{"formula": "Bi4Ni3PdZr3", "sg": "Pm", "xc": "r²SCAN", "density of electronic states g(E) within roughly 0.4 eV on either side of the Fermi level [states/eV per atom]": 0.473}
{"formula": "AlZn2Au8", "sg": "C2/m", "xc": "HISS", "density of electronic states g(E) within roughly 0.4 eV on either side of the Fermi level [states/eV per atom]": 0.223}
{"formula": "Zn2PtO4", "sg": "Imma", "case": "Imma order with 62% unlike pairs", "xc": "LDA", "density of electronic states g(E) within roughly 0.4 eV on either side of the Fermi level [states/eV per atom]": 0.489, "relative energy E_rel (reference: Cmmm ordering) [meV atom⁻¹]": 336.4}
{"formula": "AlCu5Ni6", "sg": "Immm", "case": "-2% uniaxial deformation along [010]", "xc": "GGA-PBEsol", "density of electronic states g(E) within roughly 0.4 eV on either side of the Fermi level [states/eV per atom]": 1.099, "strain energy E_s [meV atom⁻¹]": 0.978, "uniaxial stress (tension positive) [GPa]": -1.296}
{"formula": "NiCo2Fe8Mn", "sg": "Pmm2", "case": "lattice fixed to that of MnFe8Pt2Ni", "xc": "HSE12", "density of electronic states g(E) within roughly 0.4 eV on either side of the Fermi level [states/eV per atom]": 0.284, "degree of spin polarisation around E_F [%]": -41.03, "maximum site-projected spin moment [Bohr magnetons]": 3.822}
{"formula": "TaMoSSe3", "sg": "P-3m1", "case": "at 8 GPa", "xc": "BEEF-vdW", "density of electronic states g(E) within roughly 0.4 eV on either side of the Fermi level [states/eV per atom]": 0.355}
{"formula": "Ga5AlCu2Ni2Ir2", "sg": "I4mm", "case": "external pressure of 16 GPa", "xc": "SCAN+rVV10", "density of electronic states g(E) within roughly 0.4 eV on either side of the Fermi level [states/eV per atom]": 0.234}
{"formula": "TiMo2Co", "sg": "Imm2", "case": "spins up-down-up-down", "xc": "GGA-PBEsol", "density of electronic states g(E) within roughly 0.4 eV on either side of the Fermi level [states/eV per atom]": 1.009, "maximum site-projected spin moment [Bohr magnetons]": 0.986, "energy referenced to the solution from a parallel initial spin alignment [meV per Co atom]": -5.344}